{"compound": "CuZn2O3", "space_group": "Imm2, orthorhombic", "method": "r²SCAN", "magnetic moment [μ_B/atom]": 0.00}
{"compound": "CuFeVO5", "space_group": "Pnma", "method": "r²SCAN", "compression modulus [GPa]": 123}
{"compound": "calcium carbonate (CaCO3)", "space_group": "P2_1/c, monoclinic", "method": "r²SCAN", "formation energy from the elements [eV/atom]": -2.15, "experimental value": "CaCO3 (R-3c): formation enthalpy -1207.6 kJ/mol, or -2.5032 eV/atom (298 K)"}
{"compound": "NbMn2", "space_group": "I4/mmm, tetragonal", "method": "r²SCAN+rVV10", "crystallographic density Dx [g/cm³]": 7.32, "cohesive energy of the solid [eV/atom]": 4.58, "DOS at EF [per eV per atom]": 0.482}